Simulation summary

We ran r²SCAN+U on Cr<sub>2</sub>MoF<sub>8</sub> (space group #12) (remark: has imaginary modes) and found that its min. phonon freq. (imag. as negative) is -261 cm⁻¹.